Computed values

We ran r2SCAN on the orthorhombic MgIrP (100) surface (#62) (9.5 Å slab) and found that its D(E) averaged from about 0.2 eV below to about 0.2 eV above EF is 0.348 states/eV per atom.
When a neutral Mg vacancy (site 2 of 2) in Mg4Ta3MnN8 (R-3m) (32-atom cell, from the pure elements) is calculated with PBEsol, the E_f is 2.48 eV.
We ran r2SCAN on orthorhombic Ca3In3Sn2 (#63) and found that its calculated E_gap is 0.00 eV.
We ran r2SCAN on the hexagonal ordered Mg2RhSn0.5Ge0.5 (11-20) surface (#187) (11.0 Å slab) and found that its D(E) averaged from about 0.2 eV below to about 0.2 eV above EF is 0.413 states/eV per atom.